O_i defect in amorphous In-Ga-Zn oxide, cation ratio In:Ga:Zn = 5:1:6, at a site where it rests at charge 0 as a peroxide ion, with O bonded to Ga at 1.88 Å, In at 2.37 Å, and O bonded to Zn at 2.01 Å, Zn at 2.12 Å, In at 2.36 Å, Fermi level at the conduction band minimum, against ½O2 by DFT-r2SCAN (remark: a learned potential made the glass; not checked against measurements, and a related check on crystals missed; one site in one model) → E_f (q = 0) 1.13 eV
TaCl₂(ads) on Al₃Ta(110) with Al termination by optB88-vdW//rev-vdW-DF2 (remark: the same calculation in rev-vdW-DF2 missed its lab check) → formation energy relative to Ta(s), HCl(g) and H₂(g) -2.40 eV
interstitial N₂ in a-InGaZnO with In:Ga:Zn = 2:1:1, void-adjacent site where it sits as molecular N₂ in charge state 0, neither N bonded to a metal, E_F at the CBM, relative to N₂ gas by DFT-HSE06 (remark: a learned potential made the glass; not checked against measurements; without dispersion; one site in one model) → E_f (q = 0) 1.41 eV
AlF2 adsorbed on Al-terminated γ-TiAl(110) by optB88-vdW//rev-vdW-DF2 (remark: the same calculation in rev-vdW-DF2 missed its lab check) → formation energy relative to Al(s), HF(g) and H₂(g) -4.18 eV
Ta(NH3)Cl4 adsorbed on N-terminated ε-TaN(10-11) by r2SCAN+rVV10//rev-vdW-DF2 (remark: the same calculation in rev-vdW-DF2 missed its lab check; some starts fell apart, so it may be short-lived) → E_f (vs. Ta(s), HCl(g), NH₃(g), H₂(g)) -8.85 eV
interstitial H near the interface of Al2O3 on As-terminated In0.5Ga0.5As(001), 1.2 Å into the In0.5Ga0.5As from interface 2, the lower As-terminated (001) face of In0.5Ga0.5As against Al2O3, bonded to 1 As at charge +1, bonded to 1 As at charge -1, Fermi level at the VBM of In0.5Ga0.5As, against H2 molecules by DFT-r2SCAN (remark: one site in one model; not checked against measurements) → E_f (q = +1) -0.49 eV, E_f (q = 0) 1.36 eV
an interstitial O2 molecule in amorphous In-Ga-Zn oxide (In:Ga:Zn = 3:1:2), at a site beside a void where it rests at charge 0 as a triplet O2 molecule, with O bonded to In at 2.64 Å, and O bonded to In at 2.53 Å, In at 2.59 Å, Fermi level at the conduction band minimum, against O2 gas by HSE06 (relaxed in HSE06) (remark: a learned potential made the glass; not checked against measurements, and a related check on crystals missed; without dispersion; one site in one model) → E_f (q = 0) 2.08 eV, E_f (q = -1) 0.98 eV, E_f (q = -2) 0.00 eV
COH(ads) on TaSi₂(101̄2) with Si termination by RPBE//rev-vdW-DF2 (remark: the same calculation in rev-vdW-DF2 missed its lab check) → reaction energy to form it from the gases CH₄, H₂O and H₂ 2.39 eV
self-trapped holes (a peroxide at charge +2) in amorphous In-Ga-Zn oxide (In:Ga:Zn = 4:1:1), on atoms within a few Å of an O site at the top of the valence band, originally bonded to Zn at 2.01 Å, Zn at 2.02 Å, In at 2.13 Å, In at 2.27 Å, Fermi level at the conduction band minimum, against the perfect film by HISS (remark: a learned potential made the glass; not checked against measurements, and a related check on crystals missed; a single hole may be bound too weakly; one site in one model) → E_f (q = +1) 2.17 eV
Cl-for-O substitution in amorphous In-Ga oxide with 2 In to every 1 Ga, mean over sites, Fermi level at the conduction band minimum, against ½Cl₂ and ½O₂ by HSE06 (relaxed in HSE06) (remark: a learned potential made the glass; not checked against measurements; some sites trap no further electrons; some of its traps are shallow in r2SCAN, and may ionise in a larger cell) → E_f (q = -1) 3.87 eV
RuH(PF₃) adsorbate on Ru/Si-terminated RuSi(110) in the CsCl structure by rev-vdW-DF2 (remark: this method missed its lab check) → E_f (vs. Ru(s), HF(g), PH₃(g), H₂(g)) -1.93 eV
near-interface O vacancy in Al₂O₃/Al₀.₂₅Ga₀.₇₅N(0001), 1.1 Å into the amorphous Al2O3 from interface 1, the Ga face, (0001), of Al0.25Ga0.75N against Al2O3, at a site bonded to 2 Al + 1 Ga, Fermi level at the VBM of Al0.25Ga0.75N, against O2 molecules by HISS (remark: one site in one model; a lower structure may be missing; not checked against measurements) → E_f (q = +2) -0.45 eV